Simulation summary

Crystal; Symmetry; Case; Functional; Remark; Result
SiGe; F-43m; silicon recoil atom, PKA coordinated by 4 Ge, 144-atom supercell, 0 K, recoil direction [-1 0.15 0.55], 46° from the direction to a bonded neighbor, impact parameter 1.1 Å with the Ge atom 4.5 Å ahead, single trajectory, PKA energy 29.7 eV; r2SCAN molecular dynamics; -; "kinetic energy of the struck atom (at 413.19 fs) 0.40 eV; kinetic energy of the struck atom (at 618.84 fs) 0.19 eV; kinetic energy of the struck atom (at 929.35 fs) 0.37 eV; kinetic energy of the struck atom (at 1396.23 fs) 0.11 eV"
AlSb; F-43m; antimony recoil atom, PKA coordinated by 4 Al, 144-atom supercell, 0 K, recoil direction [0.17 -1 0.01], 48° from the direction to a bonded neighbor, impact parameter 1.8 Å with the Al atom 4.8 Å ahead, single trajectory, PKA energy 14.3 eV; r2SCAN molecular dynamics; -; "kinetic energy of the struck atom (at 7.57 fs) 13.73 eV; kinetic energy of the struck atom (at 9.98 fs) 13.34 eV; kinetic energy of the struck atom (at 14.92 fs) 12.35 eV; kinetic energy of the struck atom (at 22.73 fs) 10.66 eV; kinetic energy of the struck atom (at 34.12 fs) 8.70 eV; kinetic energy of the struck atom (at 53.52 fs) 6.36 eV"
WSe2; -; selenium recoil atom, 2H structure, 3-fold W coordination, 150 atoms per simulation cell, 0 K, r2SCAN+rVV10 lattice, initial velocity ≈3° from [10-10] and 65° from one of the atom's outgoing bond vectors, along a line missing the W 3.9 Å ahead by 1.5 Å, single 51.4 eV recoil event; r2SCAN molecular dynamics; -; "kinetic energy of the struck atom (at 6.06 fs) 49.22 eV; kinetic energy of the struck atom (at 8.12 fs) 47.77 eV; kinetic energy of the struck atom (at 12.34 fs) 44.00 eV; kinetic energy of the struck atom (at 19.1 fs) 35.40 eV; kinetic energy of the struck atom (at 27.01 fs) 23.42 eV; kinetic energy of the struck atom (at 41.42 fs) 18.92 eV"
InGaZnO4; -; recoiling O atom, layered, Ga/Zn-ordered structure, axes b < a < c, bonded to 2 Ga and 2 Zn, 182-atom cell at 0 K, kicked along [1 -0.3 -0.75], 42° from pointing at a bonded neighbour, on a line that passes 0.3 Å from the O atom 2.6 Å ahead, one trajectory after a recoil of 24.8 eV; r2SCAN molecular dynamics; may be off, as a trajectory didn't conserve energy well; "kinetic energy of the struck atom (at 311.69 fs) 0.03 eV; kinetic energy of the struck atom (at 469.18 fs) 0.01 eV"